First-principles data

r2SCAN gives a neutral Ti vacancy in TiGeO4 in I41md (48-atom cell) a mean radial displacement of the defect's first coordination shell (positive outward) of 0.083 Å and a largest displacement magnitude among host-lattice atoms of 0.198 Å.
r2SCAN gives a neutral C vacancy (site 3 of 3) in Hf3Ti2C5 in Immm (30-atom cell) a mean radial displacement of the defect's first coordination shell (positive outward) of 0.124 Å and a largest displacement magnitude among host-lattice atoms of 0.152 Å.
r2SCAN predicts that neutral V_Sb (next to 3 Pt and 1 Sb) in Pt3RhSb8 in No. 148 (supercell of 24 atoms) has a mean radial displacement of the defect's first coordination shell (positive outward) of 0.074 Å and a largest displacement magnitude among host-lattice atoms of 0.098 Å.
r2SCAN gives neutral V_Al (site 3 of 4) in Al4In2P5As in No. 156 (supercell of 48 atoms) a mean radial displacement of the defect's first coordination shell (positive outward) of 0.048 Å and a largest displacement magnitude among host-lattice atoms of 0.259 Å.
r2SCAN predicts that neutral V_Te (site 1 of 2) in ZnY8P3Te4 in No. 166 (supercell of 32 atoms) has a mean radial displacement of the defect's first coordination shell (positive outward) of -0.042 Å and a largest displacement magnitude among host-lattice atoms of 0.065 Å.
r2SCAN gives neutral V_Ta in Fe4TaSc in No. 216 (supercell of 24 atoms) a mean radial displacement of the defect's first coordination shell (positive outward) of -0.004 Å and a largest displacement magnitude among host-lattice atoms of 0.281 Å.
r2SCAN predicts that neutral V_Ag in Ag2Au10Ca in No. 2 (supercell of 26 atoms) has a mean radial displacement of the defect's first coordination shell (positive outward) of -0.105 Å and a largest displacement magnitude among host-lattice atoms of 0.225 Å.
r2SCAN gives neutral V_Si in Ta3Ti3C4Si2 in No. 164 (supercell of 48 atoms) a mean radial displacement of the defect's first coordination shell (positive outward) of 0.002 Å and a largest displacement magnitude among host-lattice atoms of 0.108 Å.
r2SCAN predicts that neutral Ti_Al in AlMn2Ti in No. 123 (supercell of 32 atoms) (remark: doubtful) has a mean radial displacement of the defect's first coordination shell (positive outward) of 0.004 Å and a largest displacement magnitude among host-lattice atoms of 0.076 Å.
r2SCAN predicts that neutral Zn_Ir in ZnIr2Zr in No. 225 (supercell of 32 atoms) has a mean radial displacement of the defect's first coordination shell (positive outward) of -0.002 Å and a largest displacement magnitude among host-lattice atoms of 0.018 Å.
r2SCAN predicts that neutral Fe_Co (14-fold site) in AlCoFe in No. 156 (supercell of 36 atoms) has a mean radial displacement of the defect's first coordination shell (positive outward) of 0.008 Å and a largest displacement magnitude among host-lattice atoms of 0.140 Å.
r2SCAN predicts that neutral V_Se (site 3 of 3) in La8P3Se5 in No. 166 (supercell of 32 atoms) has a mean radial displacement of the defect's first coordination shell (positive outward) of 0.005 Å and a largest displacement magnitude among host-lattice atoms of 0.038 Å.
r2SCAN predicts that neutral V_Zn (4-fold site) in InZn3Ag4Sr2 in No. 115 (supercell of 30 atoms) has a mean radial displacement of the defect's first coordination shell (positive outward) of 0.071 Å and a largest displacement magnitude among host-lattice atoms of 0.125 Å.
r2SCAN predicts that neutral V_In (5-fold site) in In3MgBa in No. 107 (supercell of 25 atoms) has a mean radial displacement of the defect's first coordination shell (positive outward) of -0.213 Å and a largest displacement magnitude among host-lattice atoms of 0.278 Å.
r2SCAN predicts that neutral V_Ga (site 3 of 4) in Ga4B3As7 in No. 8 (supercell of 42 atoms) has a mean radial displacement of the defect's first coordination shell (positive outward) of -0.256 Å and a largest displacement magnitude among host-lattice atoms of 0.316 Å.
r2SCAN gives neutral V_Si in ZnCs2Si in No. 63 (supercell of 32 atoms) a mean radial displacement of the defect's first coordination shell (positive outward) of -0.231 Å and a largest displacement magnitude among host-lattice atoms of 0.464 Å.